- a-InGaZnO (In:Ga:Zn = 5:1:6), O atom (bonded to 1 In, 1 Ga and 2 Zn; 3.65 Å from the defect) at interstitial H (charge +1; as a hydroxyl; nearest metals Zn at 2.4 Å, In at 2.5 Å, In at 2.6 Å, In at 2.7 Å and In at 3.0 Å): r²SCAN (remark: not checked against measurements; a learned potential made the glass; the structure isn't a minimum in HSE06; without the cell's charged background, about 0.2 eV higher per unit of positive charge; with the core hole its sign may differ) O 1s BE shift (initial state only) vs. mean O BE of the defect-free film 0.05 eV, change in the atom's initial-state O 1s binding energy on introducing the defect 0.21 eV